With r²SCAN+rVV10, we obtain for AgInGa$_{2}$Br$_{8}$ (space group P$\bar{3}$, no. 147) an electron effective mass of 0.43 electron masses.

Calculations on HfHSeI (space group R3m, no. 160) with r²SCAN+rVV10 yield an electron effective mass of 0.80 electron masses.

With DFT-r2SCAN, we obtain for RbBa2P5O15 (space group Pc) an electron effective mass of 0.54 electron masses.

Calculations on Li$_{4}$GaAl$_{3}$O$_{8}$ (space group R$\bar{3}$m, no. 166) with DFT-r2SCAN yield an electron effective mass of 0.54 electron masses.